## α-cristobalite SiO2(101) with 4.9 single silanols per nm², C atom (bonded to H, 2 C and Sr; one of 10 alike) of intact adsorbed SrCp2, coverage 0.61 per nm²
PBEsol ΔSCF on r2SCAN+rVV10 geometries results
remark: not checked against measurements
core-level C 1s binding-energy shift (relative to C bonded to H, 2 C and Sr in gaseous SrCp2): -1.17 eV

## amorphous HfO2 surface at a coverage of 6.7 OH per nm², C atom (in C7H11HfN; bonded to H, 2 C and Hf; one of 5 alike) of the adsorbed product of the step O-H* + O-Hf(C5H5)(NMe2)2* → (O)2Hf(C5H5)(NMe2)* + HNMe2 (earlier: HfCp(NMe2)3 binds at O-H and loses NMe2 as HNMe2), coverage 0.84 per nm²
r2SCAN ΔSCF on r2SCAN+rVV10 geometries results
remark: not checked against measurements; one small patch, and a learned potential made the glass; the product may have lower forms
C 1s binding energy shift relative to C bonded to H, 2 C and Hf in gas-phase HfCp(NMe2)3: -0.76 eV
initial-state part of the C 1s shift (relative to C bonded to H, 2 C and Hf in gaseous HfCp(NMe2)3): 0.03 eV
final-state (screening) contribution to the C 1s core-level binding-energy shift relative to C bonded to H, 2 C and Hf in gaseous HfCp(NMe2)3: -0.79 eV